Simulation summary

Q: What does r²SCAN+rVV10 give for BaLi2GeTeSe3 [Cm]?
A: The formation energy from the elements is -1.25 eV atom⁻¹.

Task: estimate the r²SCAN+rVV10 result for Cd2YbSb2 [P-3m1].
Answer: DOS at EF 0.17 per eV per atom

Task: estimate the r²SCAN result for AuPt3Sc4 [R-3m].
Answer: elastic constant C11 204 GPa, elastic constant C12 111 GPa, elastic constant C13 110 GPa, elastic constant C33 199 GPa, elastic constant C44 43.5 GPa and elastic constant C14 -3.4 GPa

Task: estimate the r²SCAN result for Ga6Ba4O12S [I-43m].
Answer: electric field gradient Vzz at Ba -0.20 ×10²¹ V/m², Ba quadrupolar asymmetry parameter ηQ 0.00, unsigned quadrupole coupling constant (QCC) of Ba 1.16 MHz, highest ν_NQR(Ba) 0.581 MHz, electric field gradient Vzz at Ga 3.93 ×10²¹ V/m² and Ga quadrupolar asymmetry parameter ηQ 0.00